Computed values

According to HSE06 on r²SCAN geometries, a Zn atom (bonded to 4 O; 3.77 Å from the defect) at interstitial H (charge +1; as a hydroxyl; nearest metals Zn at 2.3 Å, Ga at 2.6 Å, Ga at 2.7 Å, In at 2.9 Å and Zn at 2.9 Å) in amorphous In-Ga-Zn oxide (In:Ga:Zn = 1:1:4) (remark: such values missed their lab check; a learned potential made the glass) has a QCC C_Q for Zn-67 of -22.4 MHz. At the r²SCAN level, a Zn atom (bonded to 4 O at 1.90 to 2.06 Å) in amorphous multicomponent oxide with In, Ga and Zn cations in a mole ratio of 2:1:3 (melt-quench model no. 4, without defects) (remark: such values missed their lab check; a learned potential made the glass) shows a QCC C_Q for Zn-67 of 11.3 MHz and an EFG tensor asymmetry of 0.72. At the HSE06 on r²SCAN geometries level, a Zn atom (bonded to 4 O at 1.93 to 2.00 Å) in amorphous oxide of In and Zn in the atomic ratio 1:5 (melt-quench model no. 3, without defects) (remark: such values missed their lab check; a learned potential made the glass) shows a QCC C_Q for Zn-67 of 10.2 MHz. According to LAK on r²SCAN geometries, a Zn atom (neighbours O at 1.90, 2.17 and 2.17 Å; H at 1.57 Å; nearest metal Zn at 2.82 Å; 1.57 Å from the defect) at interstitial H (charge -1; as H on metal; nearest metals Zn at 1.6 Å, Zn at 1.8 Å, Ga at 2.5 Å, Zn at 3.1 Å and In at 3.2 Å) in amorphous multicomponent oxide with In, Ga and Zn cations in a mole ratio of 1:3:6 (remark: such values missed their lab check; a learned potential made the glass; usually not the lowest form at this charge; the sign means little, as η is near 1) has a QCC C_Q for Zn-67 of -43.3 MHz and an EFG tensor asymmetry of 0.91. According to HSE06 on r²SCAN geometries, a Zn atom (bonded to 4 O; 3.77 Å from the defect) at an O vacancy (charge +2; the missing O was bonded to 2 Ga and 2 Zn; nearest metals Ga at 1.9 Å, Zn at 2.2 Å, Zn at 2.3 Å, Ga at 3.3 Å and Zn at 3.6 Å) in amorphous oxide of Ga and Zn in the atomic ratio 1:1 (remark: such values missed their lab check; a learned potential made the glass; includes a lasting rearrangement of the glass) has a QCC C_Q for Zn-67 of -30.6 MHz. At the LAK on r²SCAN geometries level, a Zn atom (bonded to 4 O; 3.40 Å from the defect) at an O vacancy (charge +2; the missing O was bonded to 1 In and 2 Zn; nearest metals Zn at 2.0 Å, In at 2.1 Å, Zn at 2.4 Å, Zn at 3.4 Å and Zn at 3.4 Å) in amorphous oxide of In and Zn in the atomic ratio 1:1 (remark: such values missed their lab check; a learned potential made the glass; includes a lasting rearrangement of the glass) shows a QCC C_Q for Zn-67 of 23.8 MHz. According to r²SCAN, a Zn atom (bonded to 4 O at 1.93 to 2.00 Å) in amorphous In-Zn oxide (In:Zn = 1:2) (defect-free, quenched sample 7) (remark: such values missed their lab check; a learned potential made the glass) has a QCC C_Q for Zn-67 of 23.7 MHz and an EFG tensor asymmetry of 0.53. According to LAK on r²SCAN geometries, a Zn atom (with a share of the trapped electrons; neighbours O at 1.97, 2.01 and 2.49 Å; nearest metal Ga at 2.58 Å; 1.67 Å from the defect) at an O vacancy with one H 2.2 Å away (charge -1; as H on metal; the missing O was bonded to 2 Ga and 1 Zn; the metals nearest to the vacant site are Ga at 1.6 Å, Zn at 1.7 Å, Ga at 2.7 Å, Zn at 3.1 Å and Zn at 3.2 Å) in amorphous multicomponent oxide with In, Ga and Zn cations in a mole ratio of 1:1:2 (remark: such values missed their lab check; a learned potential made the glass; metals trap two of the electrons, and in HSE06 such forms are almost never as stable as charge +1; includes a lasting rearrangement of the glass; the sign means little, as η is near 1) has a QCC C_Q for Zn-67 of 29.7 MHz and an EFG tensor asymmetry of 0.92. According to HSE06 on r²SCAN geometries, a Zn atom (bonded to 4 O at 1.90 to 2.02 Å) in amorphous In-Ga-Zn oxide (In:Ga:Zn = 1:2:1) (defect-free, quenched sample 5) (remark: such values missed their lab check; a learned potential made the glass) has a QCC C_Q for Zn-67 of 17.3 MHz. At the HSE06 on r²SCAN geometries level, a Zn atom (bonded to 5 O; 3.55 Å from the defect) at an O vacancy (charge 0; the missing O was bonded to 1 In and 2 Ga; nearest metals Ga at 1.5 Å, Ga at 1.7 Å, In at 2.7 Å, Ga at 3.3 Å and Zn at 3.6 Å) in amorphous In-Ga-Zn oxide (In:Ga:Zn = 3:2:1) (remark: such values missed their lab check; a learned potential made the glass) shows a QCC C_Q for Zn-67 of 25.5 MHz. According to LAK on r²SCAN geometries, a Zn atom (bonded to 4 O; 2.95 Å from the defect) at an O vacancy holding one H (charge +1; as H on metal; the missing O was bonded to 4 Zn; nearest metals Zn at 1.9 Å, Zn at 2.0 Å, Zn at 2.0 Å, Zn at 3.0 Å and Zn at 3.5 Å) in amorphous oxide of In and Zn in the atomic ratio 1:3 (remark: such values missed their lab check; a learned potential made the glass) has a QCC C_Q for Zn-67 of 31.5 MHz. According to HSE06 on r²SCAN geometries, a Zn atom (bonded to 4 O; 3.73 Å from the defect) at an O vacancy holding one H (charge -1; as H on metal; the missing O was bonded to 2 Ga and 1 Zn; nearest metals Ga at 1.5 Å, Ga at 1.7 Å, Zn at 2.3 Å, Ga at 3.2 Å and Ga at 3.3 Å) in amorphous multicomponent oxide with In, Ga and Zn cations in a mole ratio of 1:3:2 (remark: such values missed their lab check; a learned potential made the glass; metals trap two of the electrons, and in HSE06 such forms are almost never as stable as charge +1) has a QCC C_Q for Zn-67 of -20.5 MHz.